DFT results

* gaseous LaCl2(OMe), name: dichloro(methoxo)lanthanum: r2SCAN-D4//ωB97X-D3(BJ) (remark: not checked against measurements) IP_vert 9.46 eV, adiabatic ionization energy 9.14 eV, VEA 1.00 eV, adiabatic electron affinity (EA_a) 1.06 eV, vertical detachment energy (VDE) of the anion 1.18 eV
* HfZrO4 [Pc], Al on Hf's site next to C on O's site, an ordered alloy, in its lowest form at each charge: r2SCAN meta-GGA (remark: the pair may not be bound; not checked against measurements) trace of the relaxation volume tensor for q = -3, EF at the VBM 7.7 Å³, relaxation volume for q = -3, EF at the CBM 1.5 Å³, rate of change of the formation energy with equibiaxial tensile strain in (001), charge -3, Fermi level at the top of the valence band -78 meV/%, strain coefficient of the formation energy for uniaxial stress along [100], tension positive, charge state q = -3, EF = VBM 38 meV/%